Computed values

Compound & Symmetry & Functional & Volume per atom [Å³/atom] \\
\hline
La-Mg-In compound La₆MgIn & Fm3̄m & DFT-r2SCAN & 33.2 \\
Cs₂LiVF₆ (cesium lithium vanadium fluoride) & I4/mmm & r2SCAN+rVV10 & 15.4 \\
MnMo2O4 & I41/amd & r2SCAN+U & 12.6 \\
PbS₂O₇ & P1̄ & r2SCAN+rVV10 & 13.2 \\
CuMnO₃ (copper manganese oxide) & P1̄ & DFT-PBE & 9.9 \\
BaZn₂Sb₂ (barium zinc antimonide) & Pnma & DFT-PBE & 28.5 \\
Ba₅Zn₂ON₄ & I4/mmm & DFT-r2SCAN & 22.3 \\
Mn₂Co₄InSb (manganese cobalt indium antimonide) & P4/mmm & DFT-r2SCAN & 13.2 \\
Mg₂Ni₂₀B₇ (magnesium nickel boride) & Fm3̄m & DFT-PBEsol & 9.6 \\
(PH₃S)(PH₃Se) & P1 & r2SCAN+D4 & 15.3 \\
Si2H6IBr & P21 & r2SCAN+D4 & 18.6 \\
BaNdTi₂O₆ (barium neodymium titanium oxide) & P4/mmm & DFT-PBE & 12.5 \\